formula & space group & case & functional & result \\
\hline
MnIr3 & P63/mmc & - & r²SCAN & volume 13.9 Å3/atom \\
ZnAlAsS & Pmn21 & - & r²SCAN & modulus of rigidity 40 GPa; elastic modulus 101 GPa \\
Nb$_4$SiC$_3$ & P6$_3$/mmc, #194 & V$_{\mathrm{Si}}^{0}$, Si-rich regime & r²SCAN & formation enthalpy 0.53 eV \\
Ti$_5$Sn & Cmmm, #65 & - & r²SCAN & modulus of rigidity 59 GPa; elastic modulus 151 GPa \\